Simulation summary

Within r2SCAN+rVV10, the reaction O-[C2H6ClSi]* + HfCl4 → O-HfCl3* + [C2H6ClSi]Cl at a full inhibitor layer of dichlorodimethylsilane (bound by SiMe2Cl2 + H* → SiC2H6Cl* + HCl; 3.3 per nm²), less one molecule per cell, on amorphous HfO2 surface with an OH density of 6.7 nm⁻² (A = 1.19 nm² per cell) (remark: an unconfirmed saddle; one patch of a glass that a learned potential made) is found to have a Bader charge of the reacting O atom at the transition state of -1.33 e, a Bader charge of the reacting Si atom at the transition state of 2.91 e, a Bader charge of the reacting Hf atom at the transition state of 2.54 e and a Bader charge of the reacting Cl atom at the transition state of -0.76 e.

Within r2SCAN+rVV10, the reaction O-H* + Hf(NMe2)4 → O-Hf(NMe2)3* + HNMe2 (Hf(NMe2)4 = tetrakis(dimethylamido)hafnium) at a full inhibitor layer of 3-hexyne (bound by hexyne → C6H10*; 0.6 per nm²) on native-oxide model for ruthenium consisting of a disordered RuO2 layer on Ru(0001) with 3.8 OH per square nanometre (A = 1.57 nm² per cell) (remark: an unconfirmed saddle; one patch of a glass that a learned potential made) is found to have a Bader charge of the reacting O atom at the transition state of -1.13 e, a Bader charge of the reacting H atom at the transition state of 0.58 e, a Bader charge of the reacting Hf atom at the transition state of 2.48 e and a Bader charge of the reacting N atom at the transition state of -1.23 e.

Within r2SCAN+rVV10, the reaction C6H11O* + H2 → C6H12O + H* at a full inhibitor layer of 3-hexyne (bound by hexyne + H* → C6H11*; 2.8 per nm²) on wurtzite CoO(0001) with 5.7 bridging OH per nm² (a model of native cobalt oxide) (A = 1.40 nm² per cell) is found to have a Bader charge of the reacting O atom at the transition state of -1.21 e and a Bader charge of the reacting C atom at the transition state of -0.18 e.

The reaction O-H* + Mo(MeCp)(CO)2(NO) → O-Mo(CO)2(NO)* + MeCpH (Mo(MeCp)(CO)2(NO) = dicarbonyl(methylcyclopentadienyl)(nitrosyl)molybdenum) on amorphous WO3 with 4.1 OH/nm² (model of the native oxide on W) (A = 1.46 nm² per cell) was studied in r2SCAN+rVV10 (remark: one patch of a glass that a learned potential made), where its Bader charge of the reacting O atom at the transition state equals -1.00 e, its Bader charge of the reacting H atom at the transition state equals 0.38 e and its Bader charge of the reacting Mo atom at the transition state equals 1.52 e.

The reaction O-H* + Ta(NtBu)(NMe2)3 → O-Ta(NtBu)(NMe2)2* + HNMe2 (Ta(NtBu)(NMe2)3 = (tert-butylimido)tris(dimethylamido)tantalum) at a full inhibitor layer of (dimethylamino)trimethylsilane (bound by SiMe3(NMe2) + H* → SiC3H9* + C2H7N; 2.8 per nm²), less one molecule per cell, on amorphous SiO2 with 4.1 OH per nm² (1.45 nm² cell) was studied in r2SCAN+rVV10 (remark: includes a rearrangement of the surface; one patch of a glass that a learned potential made; the slab has a lower form), where its Bader charge of the reacting O atom at the transition state equals -1.53 e, its Bader charge of the reacting H atom at the transition state equals 0.56 e, its Bader charge of the reacting Ta atom at the transition state equals 2.48 e and its Bader charge of the reacting N atom at the transition state equals -1.24 e.

The reaction O-H* + MoCl5 → O-MoCl4* + HCl at a full inhibitor layer of phenylphosphonic acid (bound by PhPO3H2 + OH* → PC6H6O3* + H2O; 3.6 per nm²) on amorphous Al2O3 with 7.2 OH per nm² (1.11 nm² cell) was studied in r2SCAN+rVV10 (remark: one patch of a glass that a learned potential made; the slab has a lower form), where its Bader charge of the reacting O atom at the transition state equals -1.41 e, its Bader charge of the reacting H atom at the transition state equals 0.63 e, its Bader charge of the reacting Mo atom at the transition state equals 2.09 e and its Bader charge of the reacting Cl atom at the transition state equals -0.59 e.

The reaction Ru(tmm)(CO)3 → RuC7H6O3* (in which the surface's O-H bond parts; Ru(tmm)(CO)3 = tricarbonyl(trimethylenemethane)ruthenium) at a full inhibitor layer of butanethiol (bound by BuSH + OH* → C4H9S* + H2O; 5.8 per nm²), less one molecule per cell, on hydroxylated hexagonal La2O3(0001), with 10.0 OH per nm² (1.20 nm² cell) was studied in r2SCAN+rVV10 (remark: an unconfirmed saddle; the slab has a lower form; the surface has many forms, and lower ones may exist), where its Bader charge of the reacting O atom at the transition state equals -1.17 e, its Bader charge of the reacting H atom at the transition state equals 0.57 e and its Bader charge of the reacting C atom at the transition state equals 1.07 e.

Within r2SCAN+rVV10, the reaction O-[C5H13O2Si]* + MoCl5 → O-MoCl4* + [C5H13O2Si]Cl at a full inhibitor layer of trimethoxy(propyl)silane (bound by Si(nPr)(OMe)3 + H* → SiC5H13O2* + CH4O; 1.6 per nm²) on amorphous Ta2O5 surface with an OH density of 4.7 nm⁻² (A = 1.27 nm² per cell) (remark: an unconfirmed saddle; one patch of a glass that a learned potential made; the slab has a lower form) is found to have a Bader charge of the reacting O atom at the transition state of -1.08 e, a Bader charge of the reacting Si atom at the transition state of 3.10 e, a Bader charge of the reacting Mo atom at the transition state of 2.22 e and a Bader charge of the reacting Cl atom at the transition state of -0.67 e.